compound & space group & functional & volume [Å³/atom] \\
\hline
Ga4AlPN4 & Imm2 & SevenNet-0 (machine-learned potential) & 13.3 \\
Pb2Zr2Se5S & Pm & rev-vdW-DF2 & 26.9 \\